r2SCAN+rVV10 run on UOIBr (Pc) finished: other spins edge below the valence band top = 0.41 eV, other spins edge above the conduction band bottom = 0.85 eV
r2SCAN run on Ca4GePd (C2/c) finished: plasma frequency = 2.29 eV, rms Fermi velocity = 3.50 ×10⁵ m/s, resistivity times mean free path = 35.4 ×10⁻¹⁶ Ω m², lowest plasma frequency = 1.82 eV, highest plasma frequency = 2.87 eV, resistivity times mean free path along best axis = 24.5 ×10⁻¹⁶ Ω m²
r2SCAN run on Ba2C4N4O4 (P-1) finished: elastic constant (C44) = 14.9 GPa, elastic constant (C55) = 16.3 GPa, elastic constant (C66) = 31.1 GPa, elastic constant (C14) = -3.6 GPa, elastic constant (C15) = -5.9 GPa, elastic constant (C16) = 4.7 GPa
r2SCAN+rVV10 run on ClI2Y2 (C2/m) finished: mean Bader basin volume (Y) = 23.6 Å³, mean Bader basin volume (I) = 44.3 Å³, mean Bader basin volume (Cl) = 28.8 Å³
r2SCAN+U run on O20V5W3 (P-1) finished: magnetisation = 0.099 T
r2SCAN run on YAg3 (Pmmn) finished: absorption of a small sphere in water (400 to 700 nm) = 29 μm²/μm³, absorption of a small sphere in water (700 to 1350 nm) = 5.5 μm²/μm³
r2SCAN run on SrLa4Ag5 (P4/mmm) finished: formation energy = -0.26 eV/atom
r2SCAN run on LaCu2Zn (R3m) finished: states at the Fermi level per eV per atom of its element (La 5d) = 1.80, states at the Fermi level per eV per atom of its element (La 4f) = 0.15, states at the Fermi level per eV per atom of its element (Cu 3d) = 0.11, states at the Fermi level per eV per atom of its element (Zn 3d) = 0.014
r2SCAN run on LaNi2Rh (R-3m) finished: volume = 18.2 Å³/atom
r2SCAN run on MnS6Ti3 (R-3) finished: states at the Fermi level = 0.44 per eV per atom
r2SCAN run on CoPY (P6_3/mmc) finished: interband ε2 (3 eV) = 4.2, interband ε2 (5 eV) = 8.8
r2SCAN run on FLiNb2O6Sr (I-4m2) finished: electron density of states mass = 1.6 m_e, effective density of conduction states at 300 K = 5.3e+19 per cm³, distance to the next conduction band = 0.02 eV, hole mass = 1.5 m_e, hole density of states mass = 2.9 m_e, effective density of valence states at 300 K = 1.2e+20 per cm³
r2SCAN run on Hf4In3N3Ti2 (C2/c) finished: volume = 16.0 Å³/atom
r2SCAN shifted to the HSE06 gap run on Li2MnS4Si (Pna2_1) finished: refractive index at long wavelengths = 2.06, electronic permittivity = 4.23, refractive index at 589 nm = 2.12, birefringence at long wavelengths = 0.024, birefringence at 589 nm = 0.029, Abbe number = 25
r2SCAN run on As2Co6MgP2 (Amm2) finished: plasma frequency = 2.39 eV, rms Fermi velocity = 2.51 ×10⁵ m/s, resistivity times mean free path = 24.1 ×10⁻¹⁶ Ω m², lowest plasma frequency = 1.99 eV, highest plasma frequency = 2.89 eV, resistivity times mean free path along best axis = 15.8 ×10⁻¹⁶ Ω m²
r2SCAN+U run on Bi3Cr4LaO12 (Pm) finished: electrons per atom (filled shells, Bi 6p) = 1.3, band centre from the valence band top (filled shells, Bi 6p) = -4.54 eV, electrons per atom (filled shells, Cr 3d) = 4.1, band centre from the valence band top (filled shells, Cr 3d) = -2.50 eV, electrons per atom (filled shells, O 2p) = 5.0, band centre from the valence band top (filled shells, O 2p) = -3.45 eV
HSE06 run on PdRh2Te2 (Ibam) finished: calculated band gap = 0.00 eV
r2SCAN run on AuGe2In3Y3 (P-62m) finished: interband ε2 (3 eV) = 16, interband ε2 (5 eV) = 6.0
r2SCAN+rVV10 shifted to the HSE06 gap run on Ba4OSb2 (I4mm) finished: calculated onset above band gap = 0.03 eV, onset of direct absorption at 10 per μm = 2.09 eV, direct absorption at 589 nm = 10 per μm, efficiency of an ideal solar cell 0.5 μm thick by direct absorption = 31.8 %
r2SCAN run on Cu3Mg (I4/mmm) finished: plasma frequency = 8.61 eV, rms Fermi velocity = 11.2 ×10⁵ m/s, resistivity times mean free path = 7.53 ×10⁻¹⁶ Ω m², lowest plasma frequency = 8.46 eV, highest plasma frequency = 8.90 eV, resistivity times mean free path along best axis = 7.05 ×10⁻¹⁶ Ω m²
r2SCAN run on Ag7Ba2Zn2 (C2/m) finished: states at the Fermi level = 0.46 per eV per atom
r2SCAN run on Rh2SbTe (P-6m2) finished: unscreened plasma energy of free electrons = 5.22 eV, least unscreened plasma energy over polarisations = 5.06 eV, lowest plasmon = 20.43 eV, plasmonic quality −ε1/ε2 at 633 nm = 0.41, sunlight absorbed by an opaque piece = 39 %, daylight through a 10 nm film = 35 %
r2SCAN+rVV10 run on BaK8Se6 (I-42m) finished: field gradient Vzz (K) = -0.32 ×10²¹ V/m², field gradient's asymmetry (K) = 0.59, quadrupole coupling size (K) = 0.466 MHz, highest NQR line (K) = 0.247 MHz, field gradient Vzz (Ba) = 11.0 ×10²¹ V/m², field gradient's asymmetry (Ba) = 0.00
r2SCAN run on In8La2Ni (P4/mmm) finished: bulk modulus = 61 GPa